* clean monoclinic HfO2(-111) surface, N atom (bonded to 2 C and Ta, and to Hf of the surface; one of 2 alike) of intact adsorbed Ta(NMe2)5, θ = 0.76 nm⁻²: r2SCAN on r2SCAN+rVV10 geometries (remark: partly dissociated, with a bond stretched by over 18%) ground-state partial charge on N from Bader analysis -1.27 e, Bader charge on core-ionised N, counting the hole's positive charge -1.19 e, Bader electrons gained by the adsorbate upon core-hole creation (overestimates the charge transfer) 0.20, range (max − min) of N 1s shifts over like atoms in the initial-state approximation 0.17 eV
* HfSiO4 (I4_1/amd, tetragonal), N_O–F_O, charge 0, atom: N with 1 Si at 1.62 Å and 2 Hf at 2.08 to 2.13 Å, part of the defect: DFT-r2SCAN ground-state q_Bader(N) -1.92 e
* β-Si3N4 (10-10) with surface densities of 4.5 nm⁻² for NH2 and 4.5 nm⁻² for NH, surface N atom (bonded to 2 H, and to O of the adsorbate; donating an H bond to N; 0.3 Å above the adsorbate-free surface's top heavy atom) beside reacted O2 (split into O (on Si) and H2NO (with NH2 from the slab, with no bond to the surface)), θ = 0.76 nm⁻²: r2SCAN on r2SCAN+rVV10 geometries (remark: other products may be lower) ground-state partial charge on N from Bader analysis -0.34 e
* surface of dried amorphous SiO2, with exposed Si atoms under strain and 1.4 free OH per square nanometre, N atom (bonded to 2 C and Zr; one of 2 alike) of intact adsorbed Zr(NMe2)4, θ = 0.69 nm⁻²: r2SCAN on r2SCAN+rVV10 geometries (remark: one small patch, and a learned potential made the glass; the surface is metastable, as it has a lower form) ground-state partial charge on N from Bader analysis -1.30 e, Bader charge on core-ionised N, counting the hole's positive charge -1.21 e, Bader electrons gained by the adsorbate upon core-hole creation (overestimates the charge transfer) 0.14
* clean, distorted cubic TaN(100) surface, surface N atom (bonded to 2 Ta, and to C of the adsorbate; 0.8 Å above the adsorbate-free surface's top heavy atom) beside reacted CF2 (split into C (on N and Ta) and 2 × F (on Ta)), θ = 0.65 nm⁻²: r2SCAN on r2SCAN+rVV10 geometries (remark: the thin slab distorts; the surface is metastable, as it has a lower form; other products may be lower) ground-state partial charge on N from Bader analysis -1.32 e, Bader charge on core-ionised N, counting the hole's positive charge -1.24 e
* amorphous InGaZnO4 surface at a coverage of 6.9 OH per nm², N atom (bonded to 2 C and Si) of intact adsorbed SiH2(NEt2)2, θ = 0.43 nm⁻²: r2SCAN on r2SCAN+rVV10 geometries (remark: one small patch, and a learned potential made the glass; the surface is metastable, as it has a lower form; at best metastable, as a reacted form is lower; a bond of the surface opens) ground-state partial charge on N from Bader analysis -1.52 e, Bader charge on core-ionised N, counting the hole's positive charge -1.32 e, Bader electrons gained by the adsorbate upon core-hole creation (overestimates the charge transfer) 0.14
* amorphous Al2O3 surface at a coverage of 7.2 OH per nm², N atom (bonded to C and Ta; accepting an H bond from O) of intact adsorbed Ta(NtBu)(NEt2)3, θ = 0.45 nm⁻²: r2SCAN on r2SCAN+rVV10 geometries (remark: one small patch, and a learned potential made the glass; the surface is metastable, as it has a lower form; at best metastable, as a reacted form is lower) ground-state partial charge on N from Bader analysis -1.35 e, Bader charge on core-ionised N, counting the hole's positive charge -1.19 e, Bader electrons gained by the adsorbate upon core-hole creation (overestimates the charge transfer) 0.13
* NH2/H-terminated GaN(10-10) (one NH2 on each top-layer Ga, one H on each top-layer N), surface N atom (bonded to 2 H and Ga, and to Ga of the adsorbate; donating 2 H bonds to N; level with the adsorbate-free surface's top heavy atom) beside the adsorbed product of the step N-GaMe2* + NH3 → N-GaMe(NH2)* + CH4 (earlier: GaMe3 binds at N-H and loses Me as CH4), θ = 1.01 nm⁻²: r2SCAN on r2SCAN+rVV10 geometries (remark: the product may have lower forms) ground-state partial charge on N from Bader analysis -1.44 e, Bader charge on core-ionised N, counting the hole's positive charge -1.36 e
* h-BN (P63/mmc), Mg on B's site next to a vacancy of N, at the measured lattice, charge -2, atom: N with 2 B at 1.38 Å and 1 Mg at 1.92 Å, 1.9 Å from the defect: DFT-r2SCAN (remark: the vacancy's electrons may be shared out unevenly) ground-state q_Bader(N) -2.20 e, change in N Bader charge relative to the perfect crystal 0.02 e
* pristine InP(110), N atom (bonded to 2 C and Si, and to In of the surface) of intact adsorbed SiMe2(NMe2)2, θ = 0.68 nm⁻²: r2SCAN on r2SCAN+rVV10 geometries ground-state partial charge on N from Bader analysis -1.47 e, Bader charge on core-ionised N, counting the hole's positive charge -1.31 e, Bader electrons gained by the adsorbate upon core-hole creation (overestimates the charge transfer) 0.22
* pristine wurtzite ZnO(10-10), N atom (in FN; bonded to F, and to O of the surface) of reacted NF3 (split into FN (on O) and 2 × F (on Zn)), θ = 0.75 nm⁻²: r2SCAN on r2SCAN+rVV10 geometries (remark: other products may be lower) ground-state partial charge on N from Bader analysis 0.89 e